Computed values

compound & symmetry & theory & result \\
\hline
Cs2La2HfSe6 & No. 12 & r²SCAN with spin–orbit coupling & energy separation of the spin-split valence bands 0.00 meV; linear-in-k valence-band spin-splitting parameter 0.00 eV Å; energy separation of the spin-split conduction bands 0.00 meV; linear spin-splitting coefficient of the conduction band 0.00 eV Å \\
Li2HfTiRh2Sn2 & No. 115 & r²SCAN with spin–orbit coupling & energy separation of the spin-split valence bands 38 meV; energy separation of the spin-split conduction bands 0.00 meV \\
Ca2Pd3O8 & R-3m & r²SCAN with spin–orbit coupling & energy separation of the spin-split valence bands 0.00 meV; linear-in-k valence-band spin-splitting parameter 0.00 eV Å; energy separation of the spin-split conduction bands 0.00 meV; linear spin-splitting coefficient of the conduction band 0.00 eV Å \\
TlH2I & Pmmn & r²SCAN with spin–orbit coupling & energy separation of the spin-split valence bands 0.00 meV; linear-in-k valence-band spin-splitting parameter 0.00 eV Å; energy separation of the spin-split conduction bands 0.00 meV; linear spin-splitting coefficient of the conduction band 0.00 eV Å \\
BaGa2O4 & No. 5 & r²SCAN with spin–orbit coupling & energy separation of the spin-split valence bands 23 meV; linear-in-k valence-band spin-splitting parameter 0.17 eV Å; energy separation of the spin-split conduction bands 0.00 meV \\
Na6CdF8 & No. 225 & r²SCAN with spin–orbit coupling & energy separation of the spin-split valence bands 0.00 meV; linear-in-k valence-band spin-splitting parameter 0.00 eV Å; energy separation of the spin-split conduction bands 0.00 meV; linear spin-splitting coefficient of the conduction band 0.00 eV Å \\
PbB12H12 & No. 159 & r²SCAN with spin–orbit coupling & energy separation of the spin-split valence bands 0.00 meV; energy separation of the spin-split conduction bands 37 meV \\
RbBa2Nb3O10 & No. 123 & r²SCAN with spin–orbit coupling & energy separation of the spin-split valence bands 0.00 meV; linear-in-k valence-band spin-splitting parameter 0.00 eV Å; energy separation of the spin-split conduction bands 0.00 meV; linear spin-splitting coefficient of the conduction band 0.00 eV Å \\
C18H6Ag2N14 & No. 14 & r²SCAN with spin–orbit coupling & energy separation of the spin-split valence bands 0.00 meV; linear-in-k valence-band spin-splitting parameter 0.00 eV Å; energy separation of the spin-split conduction bands 0.00 meV; linear spin-splitting coefficient of the conduction band 0.00 eV Å \\
C5H6O7U & No. 4 & r²SCAN with spin–orbit coupling & energy separation of the spin-split valence bands 5 meV; energy separation of the spin-split conduction bands 4 meV \\
Tl2CdSnTe4 & No. 121 & r²SCAN with spin–orbit coupling & energy separation of the spin-split valence bands 0.00 meV; energy separation of the spin-split conduction bands 0.00 meV \\
LiHgNpO5 & No. 15 & r²SCAN with spin–orbit coupling & energy separation of the spin-split valence bands 0.00 meV; linear-in-k valence-band spin-splitting parameter 0.00 eV Å; energy separation of the spin-split conduction bands 0.00 meV; linear spin-splitting coefficient of the conduction band 0.00 eV Å \\
C12H13NO3S & No. 4 & r²SCAN with spin–orbit coupling & energy separation of the spin-split valence bands 0.00 meV; energy separation of the spin-split conduction bands 0.00 meV \\
Na4Al3Si3O12I & P-43n & r²SCAN with spin–orbit coupling & energy separation of the spin-split valence bands 0.00 meV; energy separation of the spin-split conduction bands 0.00 meV \\
C16H16O5 & No. 4 & r²SCAN with spin–orbit coupling & energy separation of the spin-split valence bands 0.00 meV; energy separation of the spin-split conduction bands 0.00 meV \\
Pb2ScPaO6 & No. 12 & r²SCAN with spin–orbit coupling & energy separation of the spin-split valence bands 0.00 meV; linear-in-k valence-band spin-splitting parameter 0.00 eV Å; energy separation of the spin-split conduction bands 0.00 meV; linear spin-splitting coefficient of the conduction band 0.00 eV Å \\
Na2SO3 & P-3 & r²SCAN with spin–orbit coupling & energy separation of the spin-split valence bands 0.00 meV; linear-in-k valence-band spin-splitting parameter 0.00 eV Å; energy separation of the spin-split conduction bands 0.00 meV; linear spin-splitting coefficient of the conduction band 0.00 eV Å \\
C11H10O2 & No. 2 & r²SCAN with spin–orbit coupling & energy separation of the spin-split valence bands 0.00 meV; linear-in-k valence-band spin-splitting parameter 0.00 eV Å; energy separation of the spin-split conduction bands 0.00 meV; linear spin-splitting coefficient of the conduction band 0.00 eV Å \\
ThS3 & No. 63 & r²SCAN with spin–orbit coupling & energy separation of the spin-split valence bands 0.00 meV; linear-in-k valence-band spin-splitting parameter 0.00 eV Å; energy separation of the spin-split conduction bands 0.00 meV; linear spin-splitting coefficient of the conduction band 0.00 eV Å \\
C7H9NO2S & No. 1 & r²SCAN with spin–orbit coupling & energy separation of the spin-split valence bands 0.00 meV; energy separation of the spin-split conduction bands 0.00 meV \\
Na4Zr3S8 & No. 166 & r²SCAN with spin–orbit coupling & energy separation of the spin-split valence bands 0.00 meV; linear-in-k valence-band spin-splitting parameter 0.00 eV Å; energy separation of the spin-split conduction bands 0.00 meV; linear spin-splitting coefficient of the conduction band 0.00 eV Å \\
Ca3SbAs & No. 64 & r²SCAN with spin–orbit coupling & energy separation of the spin-split valence bands 0.00 meV; linear-in-k valence-band spin-splitting parameter 0.00 eV Å; energy separation of the spin-split conduction bands 0.00 meV; linear spin-splitting coefficient of the conduction band 0.00 eV Å \\
C28H28Cl2Sn2 & No. 2 & r²SCAN with spin–orbit coupling & energy separation of the spin-split valence bands 0.00 meV; linear-in-k valence-band spin-splitting parameter 0.00 eV Å; energy separation of the spin-split conduction bands 0.00 meV; linear spin-splitting coefficient of the conduction band 0.00 eV Å \\
C19H15NOS2 & No. 4 & r²SCAN with spin–orbit coupling & energy separation of the spin-split valence bands 0.00 meV; energy separation of the spin-split conduction bands 0.00 meV \\
K2Mg(SO4)2·2H2O & No. 2 & r²SCAN with spin–orbit coupling & energy separation of the spin-split valence bands 0.00 meV; linear-in-k valence-band spin-splitting parameter 0.00 eV Å; energy separation of the spin-split conduction bands 0.00 meV; linear spin-splitting coefficient of the conduction band 0.00 eV Å \\
Rb2Mg3Br8 & C2/m & r²SCAN with spin–orbit coupling & energy separation of the spin-split valence bands 0.00 meV; linear-in-k valence-band spin-splitting parameter 0.00 eV Å; energy separation of the spin-split conduction bands 0.00 meV; linear spin-splitting coefficient of the conduction band 0.00 eV Å \\
Ca2PaP3 & C2/m & r²SCAN with spin–orbit coupling & energy separation of the spin-split valence bands 0.00 meV; linear-in-k valence-band spin-splitting parameter 0.00 eV Å; energy separation of the spin-split conduction bands 0.00 meV; linear spin-splitting coefficient of the conduction band 0.00 eV Å \\
Na2Li2B2O5 & No. 63 & r²SCAN with spin–orbit coupling & energy separation of the spin-split valence bands 0.00 meV; linear-in-k valence-band spin-splitting parameter 0.00 eV Å; energy separation of the spin-split conduction bands 0.00 meV; linear spin-splitting coefficient of the conduction band 0.00 eV Å \\
C15H18O2 & No. 2 & r²SCAN with spin–orbit coupling & energy separation of the spin-split valence bands 0.00 meV; linear-in-k valence-band spin-splitting parameter 0.00 eV Å; energy separation of the spin-split conduction bands 0.00 meV; linear spin-splitting coefficient of the conduction band 0.00 eV Å \\
Na3AlSb2 & No. 72 & r²SCAN with spin–orbit coupling & energy separation of the spin-split valence bands 0.00 meV; linear-in-k valence-band spin-splitting parameter 0.00 eV Å; energy separation of the spin-split conduction bands 0.00 meV; linear spin-splitting coefficient of the conduction band 0.00 eV Å \\
Ba3Sc2S6 & I4/mmm & r²SCAN with spin–orbit coupling & energy separation of the spin-split valence bands 0.00 meV; linear-in-k valence-band spin-splitting parameter 0.00 eV Å; energy separation of the spin-split conduction bands 0.00 meV; linear spin-splitting coefficient of the conduction band 0.00 eV Å \\
SnAs2O4 & No. 14 & r²SCAN with spin–orbit coupling & energy separation of the spin-split valence bands 0.00 meV; linear-in-k valence-band spin-splitting parameter 0.00 eV Å; energy separation of the spin-split conduction bands 0.00 meV; linear spin-splitting coefficient of the conduction band 0.00 eV Å \\